First-principles data

Compound & Symmetry & System & Theory & Remark & Result \\
\hline
gas-phase ion-pair formation e⁻ + Si(iBu)F3 → Si(iBu)F2⁺ + F⁻ + e⁻ & - & - & CCSD(T)//ωB97X-D3(BJ) & not checked against measurements & thermochemical threshold energy at 0 K 10.82 eV \\
cubic indium sesquioxide & - & Rh-on-In substitution, charge +1, spin 1/2, on the In site with 6 O at a mean 2.18 Å, about Ci symmetry, nucleus: O with 4 In at 2.11 to 2.24 Å, 4.06 Å from the atom with the most spin, mean of 2 alike & HSE06 & - & principal ¹⁷O hyperfine value (smallest in size) -1.59 MHz; principal ¹⁷O hyperfine value (middle in size) -1.75 MHz; principal ¹⁷O hyperfine value (largest in size) -8.22 MHz; core-polarization part of the isotropic ¹⁷O hyperfine coupling 1.78 MHz \\
layered hexagonal AlN co-doped with 8.33 cat% Mg and 8.33 cat% Hf, held flat & - & pinned to the wurtzite polymorph's (0001) surface mesh, biaxial in-plane strain of 0%, cation disorder from a single Al$_{40}$Mg$_{4}$Hf$_{4}$N$_{48}$ SQS & LDA & not checked against measurements & lattice constant a 3.155 Å; lattice constant c 4.416 Å \\
h-boron nitride & P6$_{3}$/mmc, #194 & B on the N site, at the measured lattice, charge -1, spin 1/2, about C3v symmetry, nucleus: B with 3 N at 1.45 Å, 2.87 Å from the atom with the most spin & r2SCAN on HSE06 geometries & - & quadrupole coupling eQVzz/h of ¹¹B 3.77 MHz; net spin on the atom (in its Voronoi cell) 0.018 electrons \\
unpassivated germanium (100) in the p(2×2) tilted-dimer structure & - & N atom (bonded to 2 C and Si) of intact adsorbed SiH(NMe2)3, adsorption density 0.78 nm⁻² & r2SCAN on r2SCAN+rVV10 geometries & - & Bader charge of N (ground state) -1.57 e; Bader charge of N (with the core hole, counting its charge) -1.35 e; adsorbate's gain of Bader electrons with the core hole (which overstates the charge transfer) 0.23 \\
reaction AlH3(N(CH3)3)* → AlH2(N(CH3)3)* + H* on Al-terminated γ-TiAl(110) precovered with 7.3 Br per nm² & - & surface cell area 1.37 nm² & RPBE//rev-vdW-DF2 & the layer has a lower arrangement that the search missed; the surface itself rearranges; counts from the reactant's rearranged layer; the top may be too high, as its layer is in a higher form than the reactant's; may include a further rebuilding of the surface; any barrier to entering the layer is left out & energy of the transition state relative to the gas-phase reactant -0.48 eV \\
gaseous ZnMe(CH2Ph) & - & name: (benzyl)(methyl)zinc & binary-encounter-Bethe (BEB) theory on G0W0 levels//ωB97X-D3(BJ) & this method missed its lab check & peak total electron-impact ionization cross section 23.4 Å² \\
CH$_{3}$CH(CH$_{3}$)OH* → CH$_{3}$C(CH$_{3}$)OH* + H* on Ru(0001) already carrying 9.8 × 10¹⁴ CO/cm² & - & surface cell area 1.02 nm² & harmonic transition-state theory on rev-vdW-DF2 & this method missed its lab check on clean surfaces' barriers; the barrier may be too high, as the path starts above the reactants' lowest state; the barrier may be too low, as DFT didn't follow the whole path; any barrier to entering the layer is left out; may be too fast, as any rise to the separated fragments isn't counted & log10 of the reaction probability per collision from the gas (300 °C, if the layer doesn't block it) -4.9 \\
bulk crystalline Al$_{2}$O$_{3}$ & R-3c & etch reaction 1/2 Al2O3(s) + 3 HCl(g) + 2 N2H4(g) → AlCl3(N2H4)2(g) + 1.5 H2O(g) & rev-vdW-DF2//r2SCAN+rVV10 & only r2SCAN+rVV10 has a lab check's verdict & overall reaction energy per atom removed -1.34 eV \\
bare In0.5Ga0.5As(110) & - & Ru atom (bonded to 4 O, and to As of the surface) of intact adsorbed RuO4, coverage 0.69 per nm² & PBEsol ΔSCF on r2SCAN+rVV10 geometries & its lab check passed, but had no case like this; the alloy is an ordered stand-in; its calibration, in a metal, may not carry over; a bond of the surface opens; less sure, as electrons probably drifted into a level that the hole pulls down; less sure for a transition metal in a compound & core-level Ru 3d5/2 binding energy (from the vacuum level of the adsorbate-free surface, calibrated to one measured line) 287.96 eV \\
Mo(110)-(2×1) with 0.5 ML of O in threefold hollow sites & - & reacted Hf(NEtMe)4 (split into C9H24HfN3 (on Mo and O) and C3H8N (on Mo)), adsorption density 0.55 nm⁻² & r2SCAN on r2SCAN+rVV10 geometries & other products may be lower & work function with the adsorbate 3.88 eV \\
amorphous Ga-Zn oxide (Ga:Zn = 1:5) & - & O atom (neighbours Zn at 1.91 Å (which has 4 O), Zn at 1.99 Å (4 O), Zn at 2.02 Å (5 O), Zn at 2.03 Å (4 O); 3.3 Å from the defect) at an O vacancy (charge 0; the missing O was bonded to 2 Ga and 1 Zn; nearest metals Ga at 1.3 Å, Ga at 1.5 Å, Zn at 2.6 Å, Zn at 3.1 Å and Zn at 3.1 Å) & HSE06 ΔSCF on r2SCAN geometries & not checked against measurements; a learned potential made the glass & core-level O 1s binding-energy shift (relative to its element's mean in the defect-free film) -0.26 eV \\
the reaction Si3H8* → SiH3SiH2SiH2* + H* on Si-terminated tetragonal MoSi2(112) precovered with 6.5 Br per nm² & - & 1.24 nm² cell & harmonic transition-state theory on r2SCAN+rVV10//rev-vdW-DF2 & the same calculation in rev-vdW-DF2 missed its lab check on clean surfaces' barriers; the layer has a lower arrangement that the search missed; the surface itself rearranges; the layer rearranges into a higher form than its reference, and a lower one may exist & log10 of the reaction probability per collision from the gas (300 °C, if the layer doesn't block it) -10.2 \\
rutile (titania) & - & Pt-on-Ti substitution, charge +1, spin 1/2, about C1 symmetry, nucleus: O with 1 Pt at 1.90 Å and 2 Ti at 2.12 to 2.15 Å, with the most spin & DD-PBE0 on HSE06 geometries & - & isotropic ¹⁷O hyperfine coupling a -27.9 MHz; axial ¹⁷O hyperfine coupling b (A∥ = a + 2b) -70.0 MHz; quadrupole coupling eQVzz/h of ¹⁷O 6.44 MHz; net spin on the atom (in its Voronoi cell) 0.441 electrons \\
the aqueous cleavage of the Si-Br bond of Si(SiH3)3-Br (a cluster model of silicon after a halogen's etch) by F⁻ & - & no further explicit waters, etchant at 1 mol/L, direct path with no adduct & LC-ωPBE-D3(BJ)/SMD//B3LYP-D4 & this method missed its lab check; the change with temperature is unreliable; rough, as its top isn't a saddle; with so few waters the barrier may be far off & log10 of the Eyring rate per bond in s⁻¹ (80 °C, 1 mol/L of etchant) 8.6 \\
α-quartz SiO$_{2}$ (10-10) slab, vicinal silanol coverage 7.6 nm⁻² & - & etch step (*O)2Si(OH)2 + H2O(g) + H2O(g) → (*O)Si(OH)3 + *OH + H2O(g) (H2O breaking the Si-O back bond, with a second H2O as the proton's relay; once the site has reacted with 1 H2O), 1.31 nm² surface cell & HSE06-D3(BJ)//r2SCAN+rVV10 & not checked against measurements; a better way to the gas may need less & desorption energy of the gaseous product 0.45 eV \\